LaFeCoSi2 (space group I-4m2) by DFT-r2SCAN -> NN Co–Si separation 2.30 Å, NN Fe–Si separation 2.30 Å, NN La–Si separation 3.19 Å
V-W-Mo compound V₃W₄Mo₄ (space group C2/m) by DFT-r2SCAN -> CIE 1976 lightness 80, CIE a* 1, CIELAB b* 1, chroma C* 1
AsC₂SeTi₄ (space group P6̄m2) by DFT-r2SCAN -> mean Bader charge on titanium atoms 1.61 e, mean Bader charge on carbon atoms -2.04 e, mean Bader charge on arsenic atoms -1.20 e, mean Bader charge on selenium atoms -1.17 e
Zr-Au-In compound Zr₅AuIn₄ (space group P4/mmm) by DFT-r2SCAN -> calculated Eg^SOC 0.00 eV